Simulation summary

According to DFT-PBEsol, tetragonal MoRh [P4/mmm] has a ρ_0λ within the basal plane of 6.780 10⁻¹⁶ Ω m² and a bulk resistivity × MFP, c direction of 7.598 10⁻¹⁶ Ω m².
According to DFT-HSE06, orthorhombic Ti3MoSi2 [Fmm2] has an E_f of -0.69 eV atom⁻¹.
According to DFT-r2SCAN, monoclinic ordered In0.25Al0.75N [Pm] ((010) biaxial strain, ε = -1%) has a cell parameter a of 5.137 Å, a lattice parameter b of 3.217 Å, a unit-cell parameter c of 5.535 Å, a density of 4.571 g/cm3, a nearest-neighbor distance averaged over all atoms of 1.901 Å and a smallest first-neighbour distance of nitrogen of 1.826 Å.
At the r²SCAN+D3(BJ) level, monoclinic YInS3 [Cm] shows a V/N of 25.3 Å³ per atom.